First-principles data

[r2SCAN+rVV10] clean Co(0001) surface, surface Co atom (bonded to 9 Co, and to Cl of the adsorbate; 0.1 Å above the adsorbate-free surface's top heavy atom; one of 5 alike) beside the adsorbed product of the step MoO2Cl* → MoO2* + Cl* (earlier: MoO2Cl2 dissociates at its bond to Cl), coverage 1.19 per nm² (remark: the product may have lower forms): d_min(Co–Co) = 2.35 Å, maximum Co–Co bond length = 2.55 Å, substrate–adsorbate bond distance d(Co–Cl) = 2.34 Å